DFT results

vdW-DF2 gives hcp zinc (remark: it relaxed far from the starting structure; the same as without the splitting, since it has no polar mode) a highest zone-center phonon frequency with LO-TO splitting of 51.2 cm-1.
revPBE+D3 gives rock-salt niobium carbide (remark: the same as without the splitting, since it is a metal in revPBE+D3) a highest zone-center phonon frequency with LO-TO splitting of 556 cm-1.